transition-state theory on rev-vdW-DF2//r2SCAN+rVV10 gives the reaction Ru(acac)2(CO)2 → Ru(acac)(CO)2* + acac* (Ru(acac)2(CO)2 = bis(acetylacetonato)dicarbonylruthenium) on Cu₂O(100) surface bearing 5.6 bridging OH groups per nm², representing the native oxide of copper (lateral cell area 1.43 nm², under 10 Pa of gas) (remark: this method missed its lab check on sticking probabilities; a lower path may exist; the product can fall back, so it assumes a further step that takes 1 s; with estimated vibrations) a log10 of the net rate per site in s⁻¹, ignoring competing reactions (150 °C) of -18.1, a log10 of the net rate per site in s⁻¹, ignoring competing reactions (250 °C) of -17.8, a log10 of the net rate per site in s⁻¹, ignoring competing reactions (350 °C) of -17.6 and a log10 of the net rate per site in s⁻¹, ignoring competing reactions (450 °C) of -17.5.